1. AuZn2Ga, (110) slab, about 7 Å thick, with Ni for the outermost Au: WC E_vac − EF 4.42 eV
2. Ba2ZrTiO6 [Fm-3m], neutral Cu interstitial, 30-atom cell, from the pure elements: SevenNet-l3i5+D3(BJ) (machine-learned potential) ΔEf 4.45 eV
3. Ti2HfMoC4 [C2/m, No. 12]: DFT (PBEsol) Debye temperature ΘD from the average sound velocity 743.3 K
4. BiTeS [C2/m]: r2SCAN meta-GGA (remark: doubtful: it includes the strain energy of another functional's geometry) formation energy per atom -0.26 eV/atom
5. MgIn2 [I4/mmm, No. 139], Ag_Mg, 1 in 9: DFT (PBEsol) substitution energy 0.19 eV
6. K2NaBi [P63/mmc], (10-10) surface, 9.8 Å film: r2SCAN meta-GGA E_vac − E_VBM 2.46 eV
7. Y2ScRh3, (010) slab, about 14 Å thick ({110} on the underlying cubic axes): DFT (PBEsol) a-axis length 3.325 angstrom, b-axis length 4.697 angstrom, average nearest-neighbor distance ⟨dNN⟩ 2.775 angstrom, thickness between the outermost atoms 11.80 angstrom
8. VCr2Mn [F-43m, No. 216]: r2SCAN meta-GGA (remark: doubtful) a-axis length 5.944 angstrom